C [Fd-3m], substitutional Pd (PdC), charge +2, no free-carrier scattering by r2SCAN + T-matrix and Boltzmann transport (remark: this method missed its lab check on dopants that give free carriers; rough, as it's largely extrapolated to long waves) -> lattice thermal conductivity at 300 K for a defect concentration of 1 × 10²¹ cm⁻³ 127 W/m-K
C1 N1 Ti2 [I41/amd], interstitial H (H_i), under 1 bar of H2, if no compound forms by r2SCAN+rVV10 on rescaled r2SCAN geometries (remark: not checked against measurements) -> log₁₀ solubility of H (H/host atomic ratio) at 100 °C -26.8, log₁₀ solubility of H (H/host atomic ratio) at 400 °C -16.4, log₁₀ solubility of H (H/host atomic ratio) at 800 °C -11.6
Ru(0001) surface with a 1/4 ML p(2×2) oxygen adlayer in hcp hollow sites, Se atom (bonded to 2 H, and to Ru of the surface) of intact adsorbed H2Se, coverage 0.99 per nm² by r2SCAN+rVV10 (remark: at best metastable, as a reacted form is lower) -> bond distance R(Se–H) 1.48 angstrom, d(Se–Ru_surf) 2.52 angstrom, height z (z = 0 at the top heavy atom of the adsorbate-free surface) 1.3 angstrom
gaseous GaMe(CF3)⁻, singlet, anion of: methyl(trifluoromethyl)gallium by ωB97X-D3(BJ) -> Hirshfeld charge on Ga -0.14 e, Hirshfeld (stockholder) charge of the coordinated methyl group -0.36 e, CF3 Hirshfeld charge -0.49 e
methylated amorphous SiO2 as a model for SiOCH, with 2.8 Si–CH3 nm⁻² and 1.4 OH nm⁻², reaction [C4H7O2]* + Ru(EtCp)2 → EtCp* + [C4H7O2]Ru(EtCp) (Ru(EtCp)2 = bis(ethylcyclopentadienyl)ruthenium) at a full inhibitor layer of butanoic acid (bound by nPrCOOH + OH* → C4H7O2* + H2O; 0.7 per nm²), 1.45 nm² cell, gas at 10 Pa by transition-state theory on optB88-vdW//r2SCAN+rVV10 (remark: not checked against measurements; a higher saddle may lie on the way; from a constrained structure, not a true saddle; one patch of a glass that a learned potential made; the slab may have a lower form; with estimated vibrations) -> log10 of the net rate per site in s⁻¹ at 150 °C, ignoring competing reactions -28.3, log10 of the net rate per site in s⁻¹ at 250 °C, ignoring competing reactions -22.1, log10 of the net rate per site in s⁻¹ at 350 °C, ignoring competing reactions -18.1
reaction LaOCl(g) + e⁻ → LaO⁺(g) + Cl(g) + 2e⁻ by PBE0-D3(BJ)//ωB97X-D3(BJ) (remark: not checked against measurements) -> Eth (thermochemical, 0 K) 10.16 eV
orthorhombic Hf0.5Zr0.5O2 between TiN(111) electrodes, model's 9 O atoms bonded to three Ti and two Zr in the orthorhombic Hf0.5Zr0.5O2 in a stack by PBEsol on r2SCAN geometries (remark: atoms' shifts narrowly missed their lab check; one small model of the interface; the stack's own moments are left out; the shift's zero is unsure by a few tenths of an eV) -> mean initial-state O 1s binding-energy shift (relative to the mean line 3 to 5.5 Å from the metal in the orthorhombic Hf0.5Zr0.5O2) 0.44 eV, lowest initial-state O 1s binding-energy shift (relative to the mean line 3 to 5.5 Å from the metal in the orthorhombic Hf0.5Zr0.5O2) 0.30 eV, highest initial-state O 1s binding-energy shift (relative to the mean line 3 to 5.5 Å from the metal in the orthorhombic Hf0.5Zr0.5O2) 0.62 eV
a-InGaZnO4 with a surface OH coverage of 6.9 per nm², tetrakis(dimethylamido)hafnium adsorbed on a full inhibitor layer of butanethiol (bound by BuSH + OH* → C4H9S* + H2O; 5.2 per nm²), 1.16 nm² cell by transition-state theory on optB88-vdW//r2SCAN+rVV10 (remark: not checked against measurements; one patch of a glass that a learned potential made; the slab has a lower form; with estimated vibrations) -> lg(k_des/s⁻¹), molecular desorption, T = 150 °C 8.2, lg(k_des/s⁻¹), molecular desorption, T = 250 °C 10.3, lg(k_des/s⁻¹), molecular desorption, T = 350 °C 11.7
MoO2(C2H5)Cl adsorbed on Mo(110) by rev-vdW-DF2 -> internal C-H bond length of the adsorbate 1.16 angstrom, d(C–C) in the adsorbate 1.52 angstrom, internal Mo-Cl bond length of the adsorbate 2.52 angstrom, d_max(Mo-O) within the adsorbate 2.26 angstrom
an isolated pair of neutral Ti and Hg atoms, lowest electronic state found, positive if the Hg end is positive by scalar-relativistic r2SCAN -> dipole moment with the atoms 1.3 Å apart -4.93 D, dipole moment with the atoms 1.4 Å apart -5.48 D, dipole moment with the atoms 1.5 Å apart -2.45 D, dipole moment with the atoms 1.6 Å apart -2.18 D, dipole moment with the atoms 1.8 Å apart -1.47 D, dipole moment with the atoms 2 Å apart -0.94 D
monoclinic ZrO2, vacancy–C defect pair (VO–CO), charge +1, spin 1/2, on the O site with 4 Zr at a mean 2.21 Å and the O site with 3 Zr at a mean 2.09 Å, about C1 symmetry, nucleus: C with 4 Zr at 2.14 to 2.39 Å, part of the defect and with the most spin by r2SCAN on HSE06 geometries (remark: this charge is never the stable one; in a test radical the isotropic part was over 25% off the all-electron value) -> ¹³C Fermi contact term a 79.0 MHz, b(¹³C) (where A∥ = a + 2b) 58.8 MHz
adlayer of atomic Si on Si-terminated MnP-type RhSi(011) (axes b < a < c), 1.58 nm² cell by optB88-vdW//rev-vdW-DF2 (remark: not checked against measurements) -> E_form per adsorbate (mean, 16.4 nm⁻², reference states SiH4(g), H2(g)) -0.13 eV, E_form per adsorbate (mean, 17.7 nm⁻², reference states SiH4(g), H2(g)) -0.07 eV